First-principles data

With r2SCAN+U+rVV10, we obtain for the (010) surface of LiNiPO4 (space group Cmcm) an electron affinity (semilocal DFT) of 4.22 eV and an ionization potential (semilocal DFT) of 8.06 eV. With r2SCAN+rVV10, we obtain for the Ba₂PbTeO₆ (311̄) surface (space group C2/m, no. 12) an electron affinity (semilocal DFT) of 2.90 eV and an ionization potential (semilocal DFT) of 5.24 eV. With r2SCAN+rVV10, we obtain for the NiHfF₇ (102̄) surface (space group P2/c, no. 13) an electron affinity (semilocal DFT) of 9.48 eV and an ionization potential (semilocal DFT) of 10.33 eV. With r²SCAN, we obtain for the (102̄) surface plane of Rb₃BO₃ (rubidium orthoborate) (space group P2₁/c, no. 14) an electron affinity (semilocal DFT) of -0.60 eV and an ionization potential (semilocal DFT) of 2.61 eV.